W(110) (clean surface), reaction SiMe2Cl2 → SiC2H6* + Cl* + Cl* (in which further bonds part too; SiMe2Cl2 = dichlorodimethylsilane), 1.13 nm² cell, gas at 10 Pa by transition-state theory on r2SCAN+rVV10 (remark: this method missed its lab check on sticking probabilities; other bonds change too) → log10 of the reverse rate constant in s⁻¹ (250 °C) -17.4
hydroxylated m-ZrO₂(1̄11), bridging OH coverage 4.5 nm⁻², reaction O-H* + MoO2Cl2 → O-MoO2Cl* + HCl, 1.33 nm² cell, gas at 10 Pa by transition-state theory on rev-vdW-DF2//r2SCAN+rVV10 (remark: this method missed its lab check on sticking probabilities; a higher saddle may lie on the way; the saddle covers only part of the step) → log10 of the reverse rate constant in s⁻¹ (250 °C) 5.9, log10 of the reaction probability per collision (250 °C) 0.0
a-Al₂O₃ with an OH site density of 7.2 sites/nm², reaction O-H* + SiH2Cl2 → O-SiH2Cl* + HCl, 1.11 nm² cell, gas at 10 Pa by transition-state theory on r2SCAN+rVV10 (remark: this method missed its lab check on sticking probabilities; one patch of a glass that a learned potential made; other bonds change too; the saddle covers only part of the step; the slab has a lower form) → log10 of the reverse rate constant in s⁻¹ (250 °C) 8.1, log10 of the reaction probability per collision (250 °C) 0.0
a-Ta₂O₅ with an OH site density of 4.7 sites/nm², reaction [C6H6N]* + MoCl5 → Cl* + [C6H6N]MoCl4* at a full inhibitor layer of aniline (bound by aniline + OH* → C6H6N* + H2O; 3.9 per nm²), 1.27 nm² cell, gas at 10 Pa by transition-state theory on r2SCAN+rVV10 (remark: not checked against measurements; from a constrained structure, not a true saddle; in the adsorbed product the ligand only bridges to the surface; one patch of a glass that a learned potential made; the slab has a lower form; the top may be a constrained point on the way into the layer; with estimated vibrations) → log10 of the reverse rate constant in s⁻¹ (400 °C) 9.6
Ru(0001) (clean surface), reaction MoCl5 → MoCl4* + Cl* at a full inhibitor layer of pyridine (bound by pyridine → pyridine*; 2.5 per nm²), 1.57 nm² cell, gas at 10 Pa by transition-state theory on rev-vdW-DF2//r2SCAN+rVV10 (remark: not checked against measurements; includes a rearrangement of the surface; the inhibitors move aside, over an unknown barrier; with estimated vibrations) → log10 of the reverse rate constant in s⁻¹ (400 °C) 10.5, log10 of the reaction probability per collision (400 °C) 0.0
Mo(110) (clean surface), reaction MoCl5 → MoCl4* + Cl* at a full inhibitor layer of diethyl sulfide (bound by Et2S → C2H5S* + C2H5*; 2.6 per nm²), less one molecule per cell,, 1.54 nm² cell, gas at 10 Pa by transition-state theory on optB88-vdW//r2SCAN+rVV10 (remark: not checked against measurements; an unconfirmed saddle; its electronic state is in doubt; the inhibitors move aside, over an unknown barrier; the reference layer relaxed to a lower form; with estimated vibrations) → log10 of the reverse rate constant in s⁻¹ (400 °C) 10.7
pristine (100) surface of TiN, reaction RuO4 → RuO3* + O* at a full inhibitor layer of trimethoxy(phenyl)silane (bound by SiPh(OMe)3 → SiC8H11O2* + CH3O*; 1.1 per nm²), less one molecule per cell,, 1.78 nm² cell, gas at 10 Pa by transition-state theory on optB88-vdW//r2SCAN+rVV10 (remark: not checked against measurements; an unconfirmed saddle; other bonds change too; with estimated vibrations) → log10 of the reverse rate constant in s⁻¹ (250 °C) -4.5, log10 of the reaction probability per collision (250 °C) 0.0
amorphous SiO2 with 4.1 OH per nm², reaction O-H* + Hf(MeCp)2Me(OMe) → O-Hf(MeCp)2Me* + MeOH (Hf(MeCp)2Me(OMe) = methoxo(methyl)bis(methylcyclopentadienyl)hafnium) at a full inhibitor layer of trimethoxy(propyl)silane (bound by Si(nPr)(OMe)3 + H* → SiC5H13O2* + CH4O; 2.8 per nm²), less one molecule per cell,, 1.45 nm² cell, gas at 10 Pa by transition-state theory on rev-vdW-DF2//r2SCAN+rVV10 (remark: not checked against measurements; a spectator ligand has slipped on or left its metal; one patch of a glass that a learned potential made; the slab has a lower form; with estimated vibrations) → log10 of the reverse rate constant in s⁻¹ (250 °C) 11.5
bare TiSi₂(001) in the C54 phase, reaction MoCl5 → MoCl4* + Cl* at a full inhibitor layer of acetylacetone (enol) (bound by Hacac → C5H7O2* + H*; 2.6 per nm²), 1.57 nm² cell, gas at 10 Pa by transition-state theory on r2SCAN+rVV10 (remark: not checked against measurements; an unconfirmed saddle; each molecule is taken to wait as the bound ion; other bonds change too; the inhibitors move aside, over an unknown barrier; the slab has a lower form; with estimated vibrations) → log10 of the reverse rate constant in s⁻¹ (400 °C) 10.0
AlN(0001), with NH2 on three in four of the top Al atoms and NH3 on the rest, carrying the product of N-H* + RuO4 → N-RuO3(OH)*, reaction RuO3(OH)* + H2 → (RuO3(OH)·H2)* (with its H-H bond parted), 1.00 nm² cell, gas at 10 Pa by transition-state theory on optB88-vdW//r2SCAN+rVV10 (remark: not checked against measurements; a higher saddle may lie on the way; a structure isn't fully relaxed; the polar slab has an unscreened field; the reference surface relaxed to a lower form; the surface rearranged as it relaxed) → log10 of the reverse rate constant in s⁻¹ (250 °C) -9.7
amorphous HfO2 with 6.7 OH per nm², reaction [C2H5S]* + Hf(NMe2)4 → NMe2* + [C2H5S]Hf(NMe2)3 (Hf(NMe2)4 = tetrakis(dimethylamido)hafnium) at a full inhibitor layer of ethanethiol (bound by EtSH + OH* → C2H5S* + H2O; 3.3 per nm²), 1.19 nm² cell, gas at 10 Pa by transition-state theory on ωB97M-V//r2SCAN+rVV10 (remark: not checked against measurements; from a constrained structure, not a true saddle; in the adsorbed product the ligand only bridges to the surface; one patch of a glass that a learned potential made; the products lie above the transition state; with estimated vibrations) → log10 of the reverse rate constant in s⁻¹ (250 °C) 7.7
Pt(111) (clean surface), reaction MoO2Cl2 → MoO2Cl* + Cl* at a full inhibitor layer of (dimethylamino)trimethylsilane (bound by SiMe3(NMe2) → SiC5H14N* + ½ H2; 1.8 per nm²), less one molecule per cell,, 1.67 nm² cell, gas at 10 Pa by transition-state theory on rev-vdW-DF2//r2SCAN+rVV10 (remark: not checked against measurements; an unconfirmed saddle; with estimated vibrations) → log10 of the reverse rate constant in s⁻¹ (400 °C) 11.5, log10 of the forward rate per site in s⁻¹, ignoring the reverse reaction (400 °C) 4.2
Co native oxide surface model: wurtzite CoO(0001), 5.7 OH/nm², all bridging, reaction MoO2Cl2 → MoO2Cl* + Cl*, 1.40 nm² cell, gas at 10 Pa by transition-state theory on HSE06-D3(BJ)//r2SCAN+rVV10 (remark: r2SCAN+rVV10 missed its lab check on sticking probabilities; other bonds change too) → log10 of the reverse rate constant in s⁻¹ (250 °C) 5.9
Cu(111) (clean surface), reaction RuO4 → RuO4* (between the inhibitors) at a full inhibitor layer of benzotriazole (bound by benzotriazole → C6H4N3* + ½ H2; 4.7 per nm²), less one molecule per cell,, 1.48 nm² cell, gas at 10 Pa by transition-state theory on rev-vdW-DF2//r2SCAN+rVV10 (remark: not checked against measurements; from a constrained structure, not a true saddle; the inhibitors move aside, over an unknown barrier; the top may be a constrained point on the way into the layer; with estimated vibrations) → log10 of the reverse rate constant in s⁻¹ (250 °C) -4.4, log10 of the reaction probability per collision (250 °C) -2.5
a-Si₃N₄ with 4.3 NH₂/nm² and 4.3 NH/nm², reaction FC6H4NH2 → C6H5FN* + H* (by N-H scission, opening one of the surface's Si-N bonds), 1.16 nm² cell, gas at 10 Pa by transition-state theory on ωB97M-V//r2SCAN+rVV10 (remark: r2SCAN+rVV10 missed its lab check on sticking probabilities; a lower path may exist; its edge-sharing tetrahedra may be unusually reactive; one patch of a glass that a learned potential made; the slab has a lower form) → log10 of the reverse rate constant in s⁻¹ (250 °C) -1.0
a-InGaZnO₄ with an OH site density of 6.9 sites/nm², reaction HfCl4 → HfCl3* + Cl*, 1.16 nm² cell, gas at 10 Pa by transition-state theory on ωB97M-V//r2SCAN+rVV10 (remark: r2SCAN+rVV10 missed its lab check on sticking probabilities; a lower path may exist; an unconfirmed saddle; one patch of a glass that a learned potential made; other bonds change too; the slab has a lower form; with estimated vibrations) → log10 of the reverse rate constant in s⁻¹ (250 °C) -1.6